DFT results

At the r2SCAN level, tetragonal Pt<sub>5</sub>CuAg<sub>2</sub> in I4/mmm shows an Im ε<sub>inter</sub> at ħω = 0.5 eV of 118, an Im ε<sub>inter</sub> at ħω = 0.75 eV of 92, an Im ε<sub>inter</sub> at ħω = 1 eV of 77, an Im ε<sub>inter</sub> at ħω = 1.25 eV of 45, an Im ε<sub>inter</sub> at ħω = 1.5 eV of 32 and an Im ε<sub>inter</sub> at ħω = 2 eV of 21. According to r2SCAN, tetragonal CaCu<sub>4</sub>In<sub>8</sub> in I4/mmm has an Im ε<sub>inter</sub> at ħω = 0.5 eV of 124, an Im ε<sub>inter</sub> at ħω = 0.75 eV of 80, an Im ε<sub>inter</sub> at ħω = 1 eV of 83, an Im ε<sub>inter</sub> at ħω = 1.25 eV of 63, an Im ε<sub>inter</sub> at ħω = 1.5 eV of 46 and an Im ε<sub>inter</sub> at ħω = 2 eV of 27. According to r2SCAN, SrZrIr2Al in I-4m2 has an Im ε<sub>inter</sub> at ħω = 3 eV of 11 and an Im ε<sub>inter</sub> at ħω = 5 eV of 9.1. According to r2SCAN, tetragonal Sr<sub>2</sub>In<sub>5</sub>Al<sub>3</sub> in P-4m2 has an Im ε<sub>inter</sub> at ħω = 3 eV of 16 and an Im ε<sub>inter</sub> at ħω = 5 eV of 3.7. According to r2SCAN, monoclinic LaCuGa<sub>11</sub> in C2/m has an Im ε<sub>inter</sub> at ħω = 0.5 eV of 183, an Im ε<sub>inter</sub> at ħω = 0.75 eV of 136, an Im ε<sub>inter</sub> at ħω = 1 eV of 103, an Im ε<sub>inter</sub> at ħω = 1.25 eV of 74, an Im ε<sub>inter</sub> at ħω = 1.5 eV of 57 and an Im ε<sub>inter</sub> at ħω = 2 eV of 32. According to r2SCAN, hexagonal Zr<sub>2</sub>SbP in P6<sub>3</sub>/mmc has an Im ε<sub>inter</sub> at ħω = 3 eV of 19 and an Im ε<sub>inter</sub> at ħω = 5 eV of 8.9. According to r2SCAN, orthorhombic CaAg<sub>2</sub>Sb<sub>2</sub> in Cmcm has an Im ε<sub>inter</sub> at ħω = 0.5 eV of 42, an Im ε<sub>inter</sub> at ħω = 0.75 eV of 25, an Im ε<sub>inter</sub> at ħω = 1 eV of 24, an Im ε<sub>inter</sub> at ħω = 1.25 eV of 17, an Im ε<sub>inter</sub> at ħω = 1.5 eV of 12 and an Im ε<sub>inter</sub> at ħω = 2 eV of 9.3. At the r2SCAN+rVV10 level, monoclinic BaLa<sub>4</sub>S<sub>5</sub> in C2/m shows an Im ε<sub>inter</sub> at ħω = 0.5 eV of 43, an Im ε<sub>inter</sub> at ħω = 0.75 eV of 8.8, an Im ε<sub>inter</sub> at ħω = 1 eV of 3.9, an Im ε<sub>inter</sub> at ħω = 1.25 eV of 2.3, an Im ε<sub>inter</sub> at ħω = 1.5 eV of 1.6 and an Im ε<sub>inter</sub> at ħω = 2 eV of 1.5. According to r2SCAN, rhombohedral Ba<sub>2</sub>NiRhGa<sub>6</sub> in R-3m has an Im ε<sub>inter</sub> at ħω = 0.5 eV of 39, an Im ε<sub>inter</sub> at ħω = 0.75 eV of 50, an Im ε<sub>inter</sub> at ħω = 1 eV of 35, an Im ε<sub>inter</sub> at ħω = 1.25 eV of 34, an Im ε<sub>inter</sub> at ħω = 1.5 eV of 29 and an Im ε<sub>inter</sub> at ħω = 2 eV of 25. At the r2SCAN level, tetragonal Mg<sub>8</sub>In in I4/mmm shows an Im ε<sub>inter</sub> at ħω = 0.5 eV of 183, an Im ε<sub>inter</sub> at ħω = 0.75 eV of 80, an Im ε<sub>inter</sub> at ħω = 1 eV of 48, an Im ε<sub>inter</sub> at ħω = 1.25 eV of 45, an Im ε<sub>inter</sub> at ħω = 1.5 eV of 32 and an Im ε<sub>inter</sub> at ħω = 2 eV of 11. At the r2SCAN level, rhombohedral Pd<sub>3</sub>CuAl<sub>4</sub> in R3 shows an Im ε<sub>inter</sub> at ħω = 3 eV of 17 and an Im ε<sub>inter</sub> at ħω = 5 eV of 6.4. At the r2SCAN level, tetragonal V<sub>3</sub>Au<sub>2</sub> in I4/mmm shows an Im ε<sub>inter</sub> at ħω = 0.5 eV of 71, an Im ε<sub>inter</sub> at ħω = 0.75 eV of 46, an Im ε<sub>inter</sub> at ħω = 1 eV of 37, an Im ε<sub>inter</sub> at ħω = 1.25 eV of 34, an Im ε<sub>inter</sub> at ħω = 1.5 eV of 32 and an Im ε<sub>inter</sub> at ħω = 2 eV of 30. According to r2SCAN, tetragonal HfZrAu in P4/mmm has an Im ε<sub>inter</sub> at ħω = 0.5 eV of 46, an Im ε<sub>inter</sub> at ħω = 0.75 eV of 52, an Im ε<sub>inter</sub> at ħω = 1 eV of 32, an Im ε<sub>inter</sub> at ħω = 1.25 eV of 24, an Im ε<sub>inter</sub> at ħω = 1.5 eV of 28 and an Im ε<sub>inter</sub> at ħω = 2 eV of 22. According to r2SCAN, tetragonal LaTiIr in P4/nmm has an Im ε<sub>inter</sub> at ħω = 3 eV of 17 and an Im ε<sub>inter</sub> at ħω = 5 eV of 9.8. At the r2SCAN level, rhombohedral Cs<sub>2</sub>PaW<sub>3</sub>O<sub>12</sub> in R-3m shows an Im ε<sub>inter</sub> at ħω = 0.5 eV of 0.31, an Im ε<sub>inter</sub> at ħω = 0.75 eV of 0.12, an Im ε<sub>inter</sub> at ħω = 1 eV of 0.17, an Im ε<sub>inter</sub> at ħω = 1.25 eV of 0.19, an Im ε<sub>inter</sub> at ħω = 1.5 eV of 0.19 and an Im ε<sub>inter</sub> at ħω = 2 eV of 0.07. According to r2SCAN, tetragonal YCu<sub>2</sub>Ge<sub>2</sub> in P4/nmm has an Im ε<sub>inter</sub> at ħω = 0.5 eV of 67, an Im ε<sub>inter</sub> at ħω = 0.75 eV of 30, an Im ε<sub>inter</sub> at ħω = 1 eV of 22, an Im ε<sub>inter</sub> at ħω = 1.25 eV of 17, an Im ε<sub>inter</sub> at ħω = 1.5 eV of 19 and an Im ε<sub>inter</sub> at ħω = 2 eV of 19. At the r2SCAN level, rhombohedral Fe<sub>6</sub>CN in R-3 shows an Im ε<sub>inter</sub> at ħω = 0.5 eV of 59, an Im ε<sub>inter</sub> at ħω = 0.75 eV of 42, an Im ε<sub>inter</sub> at ħω = 1 eV of 35, an Im ε<sub>inter</sub> at ħω = 1.25 eV of 28, an Im ε<sub>inter</sub> at ħω = 1.5 eV of 25 and an Im ε<sub>inter</sub> at ħω = 2 eV of 24. At the r2SCAN level, tetragonal PdSb<sub>2</sub>O<sub>4</sub> in P4/ncc shows an Im ε<sub>inter</sub> at ħω = 3 eV of 2.1 and an Im ε<sub>inter</sub> at ħω = 5 eV of 6.6. According to r2SCAN, orthorhombic Cu<sub>2</sub>HfSi in Cmcm has an Im ε<sub>inter</sub> at ħω = 3 eV of 15 and an Im ε<sub>inter</sub> at ħω = 5 eV of 10. According to r2SCAN, monoclinic Ba<sub>2</sub>PdSn<sub>2</sub> in C2/m has an Im ε<sub>inter</sub> at ħω = 0.5 eV of 15, an Im ε<sub>inter</sub> at ħω = 0.75 eV of 18, an Im ε<sub>inter</sub> at ħω = 1 eV of 15, an Im ε<sub>inter</sub> at ħω = 1.25 eV of 18, an Im ε<sub>inter</sub> at ħω = 1.5 eV of 18 and an Im ε<sub>inter</sub> at ħω = 2 eV of 16. At the r2SCAN level, tetragonal Sc<sub>2</sub>CuAg<sub>3</sub> in P4mm shows an Im ε<sub>inter</sub> at ħω = 0.5 eV of 18, an Im ε<sub>inter</sub> at ħω = 0.75 eV of 11, an Im ε<sub>inter</sub> at ħω = 1 eV of 15, an Im ε<sub>inter</sub> at ħω = 1.25 eV of 21, an Im ε<sub>inter</sub> at ħω = 1.5 eV of 16 and an Im ε<sub>inter</sub> at ħω = 2 eV of 18. According to r2SCAN, CoNi2CuN in P4/mmm has an Im ε<sub>inter</sub> at ħω = 0.5 eV of 57, an Im ε<sub>inter</sub> at ħω = 0.75 eV of 46, an Im ε<sub>inter</sub> at ħω = 1 eV of 34, an Im ε<sub>inter</sub> at ħω = 1.25 eV of 24, an Im ε<sub>inter</sub> at ħω = 1.5 eV of 18 and an Im ε<sub>inter</sub> at ħω = 2 eV of 12. According to r2SCAN+rVV10, monoclinic AuGe<sub>2</sub>S<sub>2</sub> in C2/m has an Im ε<sub>inter</sub> at ħω = 3 eV of 9.9 and an Im ε<sub>inter</sub> at ħω = 5 eV of 8.7. According to r2SCAN, tetragonal Sr<sub>2</sub>Au<sub>3</sub>Ga<sub>4</sub>Si in P-4m2 has an Im ε<sub>inter</sub> at ħω = 0.5 eV of 61, an Im ε<sub>inter</sub> at ħω = 0.75 eV of 62, an Im ε<sub>inter</sub> at ħω = 1 eV of 39, an Im ε<sub>inter</sub> at ħω = 1.25 eV of 31, an Im ε<sub>inter</sub> at ħω = 1.5 eV of 23 and an Im ε<sub>inter</sub> at ħω = 2 eV of 14. According to r2SCAN, tetragonal Mg<sub>2</sub>TiPd<sub>3</sub> in P4/mmm has an Im ε<sub>inter</sub> at ħω = 0.5 eV of 74, an Im ε<sub>inter</sub> at ħω = 0.75 eV of 52, an Im ε<sub>inter</sub> at ħω = 1 eV of 30, an Im ε<sub>inter</sub> at ħω = 1.25 eV of 20, an Im ε<sub>inter</sub> at ħω = 1.5 eV of 19 and an Im ε<sub>inter</sub> at ħω = 2 eV of 16. According to r2SCAN, Ta3Nb3Ru2 in Immm has an Im ε<sub>inter</sub> at ħω = 3 eV of 20 and an Im ε<sub>inter</sub> at ħω = 5 eV of 15. According to r2SCAN, hexagonal barium iridium trioxide in P6<sub>3</sub>/mmc has an Im ε<sub>inter</sub> at ħω = 0.5 eV of 0.46, an Im ε<sub>inter</sub> at ħω = 0.75 eV of 0.04, an Im ε<sub>inter</sub> at ħω = 1 eV of 0.09, an Im ε<sub>inter</sub> at ħω = 1.25 eV of 0.25, an Im ε<sub>inter</sub> at ħω = 1.5 eV of 0.18 and an Im ε<sub>inter</sub> at ħω = 2 eV of 0.06. According to r2SCAN, monoclinic Y<sub>2</sub>TaC<sub>2</sub> in C2/c has an Im ε<sub>inter</sub> at ħω = 3 eV of 8.8 and an Im ε<sub>inter</sub> at ħω = 5 eV of 7.9. At the r2SCAN level, tetragonal Zr<sub>2</sub>Pt<sub>2</sub>Zn in P4/mbm shows an Im ε<sub>inter</sub> at ħω = 0.5 eV of 71, an Im ε<sub>inter</sub> at ħω = 0.75 eV of 63, an Im ε<sub>inter</sub> at ħω = 1 eV of 40, an Im ε<sub>inter</sub> at ħω = 1.25 eV of 28, an Im ε<sub>inter</sub> at ħω = 1.5 eV of 22 and an Im ε<sub>inter</sub> at ħω = 2 eV of 15. At the r2SCAN level, tetragonal Sr<sub>2</sub>RhIr<sub>3</sub>Si<sub>4</sub> in P-4m2 shows an Im ε<sub>inter</sub> at ħω = 3 eV of 11 and an Im ε<sub>inter</sub> at ħω = 5 eV of 5.0. According to r2SCAN, tetragonal La<sub>2</sub>Ni<sub>4</sub>Sn<sub>3</sub>Ge in P-4m2 has an Im ε<sub>inter</sub> at ħω = 3 eV of 9.2 and an Im ε<sub>inter</sub> at ħω = 5 eV of 8.4. At the r2SCAN level, tetragonal ThFe<sub>4</sub>Al<sub>8</sub> in I4/mmm shows an Im ε<sub>inter</sub> at ħω = 3 eV of 18 and an Im ε<sub>inter</sub> at ħω = 5 eV of 11.